Computed values

[RPBE] Bi2La3Te in Immm, no. 71, (010) slab (remark: on (010), O next to La, H to Bi and La): Ea(H2O(g) dissociative adsorption, RPBE) = 0.44 eV, activation barrier Ea for H2O(ads) dissociation calculated with the RPBE functional = 0.94 eV, H2O dissociation TS energy (RPBE) = 0.444 eV
[G₀W₀@r2SCAN (with r2SCAN's spin-orbit coupling added)] chalcopyrite As2SiZn in I-42d, no. 122: computed min. direct gap (G0W0, incl. SOC) = 1.81 eV, smallest vertical gap minus band gap by single-shot GW including spin-orbit effects = 0.00 eV